Simulation summary

ZrTaCN (No. 160) | WC | mean density of states in a window of roughly ±0.2 eV centred on EF: 0.312 states/eV per atom | Fermi velocity averaged over the Fermi surface: 7.306 10⁵ m/s
ordered In0.4Al0.6As (No. 160), biaxially strained by +3% in the (0001) plane | GW (G₀W₀@PBE) | calculated band gap: 1.31 eV
ZrGeO4 (No. 13), lattice parameters set to ZrTiO4 values | DFT-PBE | avg. NN distance rNN: 1.952 Å | mean bond length between the Ge site and its 6 nearest neighbours: 1.974 Å
Si5Ge7 (No. 8), under 3 GPa | Tersoff (force field) | atomic volume: 20.8 Å³/atom
ScInN2 (C2/m), +1.5% biaxial strain in the (001) plane | DFT-r2SCAN | longest In bond length in the first coordination shell: 2.366 Å | strain along the (001) plane normal: -1.167 %
LaLuAl2O6 (I-42m), +1.5% biaxial strain in the (001) plane | DFT-PBE | a-axis length: 5.372 Å | cell length c: 7.482 Å | ρ: 7.134 g/cc | avg. NN distance rNN: 2.005 Å | shortest Al nearest-neighbour distance: 1.870 Å | longest Al bond length in the first coordination shell: 1.952 Å
intermetallic Fe2Co2PtNi7 (No. 25), biaxially strained by +1.5% in the (001) plane | DFT-PBE | mean density of states in a window of roughly ±0.4 eV centred on EF: 1.055 states/eV per atom | spin polarization around the Fermi energy: -57.51 % | maximum site-projected spin moment: 2.828 Bohr magnetons | energy difference ΔE with respect to the unstrained lattice: 3.336 meV/atom | mean in-plane stress σ∥ (positive = tensile): 3.116 GPa
In2AlGaO6 (R3), +2.25% shear strain between [1-100] and [0001] | MACE-MPA-0 (machine-learned potential) | energy difference ΔE with respect to the unstrained lattice: 1.259 meV/atom | τ: 1.623 GPa
MoSeTe (No. 186), (0001) in-plane biaxial strain of +1.6%, no out-of-plane cell relaxation | PBE+D3(BJ) (remark: without LO-TO splitting) | ω_max(Γ): 317 cm^-1
MnGa4 (Im-3m) | DFT (LDA) (remark: doubtful: it includes the strain energy of another functional's geometry) | formation energy per atom: -0.21 eV atom⁻¹
Al4Te2SeS (No. 6) | DFT (LDA) | hole effective mass (harmonic mean over directions): 0.537 m_e
NiCoPtAl3 (P4mm) | DFT-PBE | mean density of states in a window of roughly ±0.2 eV centred on EF: 0.499 states/eV per atom